Calculated properties

Formula & System & Theory & Remark & NQCC C_Q for ¹⁷O [MHz] & Electric-field-gradient (EFG) asymmetry η \\
\hline
a-InGaZnO$_4$ & O atom (bonded to 1 In, 1 Ga and 2 Zn; to 1 Ga and 2 Zn without the defect; 3.81 Å from the defect) at interstitial H (charge -1; as a hydroxyl; nearest metals Zn at 2.2 Å, Ga at 2.4 Å, Ga at 2.6 Å, In at 2.7 Å and Ga at 3.1 Å) & r2SCAN meta-GGA & such values missed their lab check; a learned potential made the glass; the structure isn't a minimum in HSE06; metals trap two of the electrons, and in HSE06 such forms are almost never as stable as charge +1; includes a lasting rearrangement of the glass & -4.35 & 0.79 \\